Simulation summary

r²SCAN-D4//ωB97X-D3(BJ) predicts that the splitting of a free TeI3 molecule into neutral TeI2 and I fragments (remark: not checked against measurements) has a bond dissociation energy at 0 K of 0.91 eV.
rev-vdW-DF2 gives the surface reaction chain-C6(ads) → CCCCC(ads) + C(ads) on Mo(321) (chain-C6: a chain of bare carbon atoms) (remark: this method missed its lab check) an activation barrier from the adsorbed reactant of 1.11 eV.
ωB97X-D3(BJ) predicts that gaseous MoCl3(OiPr)⁻ (quartet, anion of: trichloro(isopropoxo)molybdenum) has a zero-point energy of 2.764 eV.
DFT (r2SCAN) gives interstitial C in β-Ga2O3 (C2/m) (net spin 1 μB at charge +1 and 0 μB at charge 0, in a metastable form at charge +1) (remark: one charge is never the lowest (negative U)) a mass-weighted displacement ΔQ between the charge states (+1/0) of 2.22 amu^½ Å and a largest displacement of an atom between the charge states (+1/0) of 0.17 Å.